Computed values

Calculations on Ta4Nb5Pd (space group P4/mmm) with DFT (r2SCAN) yield an average Bader charge of Ta of -0.07 e, an average Bader charge of Nb of 0.28 e and an average Bader charge of Pd of -1.16 e.
With DFT (r2SCAN), we obtain for MgZn2-type Ru2Tm an average Bader charge of Tm of 1.54 e and an average Bader charge of Ru of -0.77 e.
Calculations on Al(SH)Se (space group Cm) with r²SCAN+rVV10 yield an average Bader charge of Al of 2.25 e, an average Bader charge of H of 0.03 e, an average Bader charge of Se of -1.49 e and an average Bader charge of S of -0.79 e.
Calculations on CoAg2Zn5 (space group I4/mmm) with DFT (r2SCAN) yield an average Bader charge of Co of -0.13 e, an average Bader charge of Ag of -0.23 e and an average Bader charge of Zn of 0.12 e.
Calculations on AlGaCr4 (space group Cmmm, No. 65) with DFT (r2SCAN) yield an average Bader charge of Cr of 0.02 e, an average Bader charge of Ga of -0.60 e and an average Bader charge of Al of 0.50 e.
With r²SCAN+rVV10, we obtain for C6H8N2O2S2 (space group P21/c, No. 14) an average Bader charge of C of 0.27 e, an average Bader charge of H of 0.08 e, an average Bader charge of O of -1.37 e, an average Bader charge of N of -1.35 e and an average Bader charge of S of 1.61 e.
Calculations on MgCa3I2Br6 (space group C2/m, No. 12) with r²SCAN+rVV10 yield an average Bader charge of Ca of 1.55 e, an average Bader charge of Mg of 1.72 e, an average Bader charge of I of -0.74 e and an average Bader charge of Br of -0.82 e.
With DFT (r2SCAN), we obtain for Pd2Zr6O (space group P21/c, No. 14) an average Bader charge of Zr of 0.97 e, an average Bader charge of Pd of -2.15 e and an average Bader charge of O of -1.49 e.
With DFT (r2SCAN), we obtain for Ir3Rh3W2 (space group P-6m2, No. 187) an average Bader charge of W of 1.24 e, an average Bader charge of Rh of -0.28 e and an average Bader charge of Ir of -0.55 e.
Calculations on Hg6AgF12 (space group R-3, No. 148) with DFT (r2SCAN) yield an average Bader charge of Ag of 0.80 e, an average Bader charge of Hg of 1.26 e and an average Bader charge of F of -0.70 e.
Calculations on Ag5PtCa6 (space group Cmmm, No. 65) with DFT (r2SCAN) yield an average Bader charge of Ca of 1.34 e, an average Bader charge of Pt of -1.96 e and an average Bader charge of Ag of -1.22 e.
With DFT (r2SCAN), we obtain for La8Ge5Bi (space group I-4) an average Bader charge of La of 1.38 e, an average Bader charge of Ge of -1.89 e and an average Bader charge of Bi of -1.61 e.